DFT results

standard-density a-SiO2 network prepared by the bond-switch technique, one HCl molecule
functional: r2SCAN+rVV10
remark: not checked against measurements; the glass is a bond-switching model; in some cells the gas only turns or shifts at the saddle, or the top is approximate, as no saddle converged
barrier to permeation (highest point of the easiest path through the glass, relative to the free gas, median over 5 cells): 1.00 eV
barrier to permeation with zero-point energy (highest point of the easiest path through the glass, relative to the free gas, median over 5 cells): 1.07 eV
barrier to diffusion (highest point of the easiest path through the glass, relative to the lowest site, median over 5 cells): 1.40 eV
barrier to diffusion with zero-point energy (highest point of the easiest path through the glass, relative to the lowest site, median over 5 cells): 1.41 eV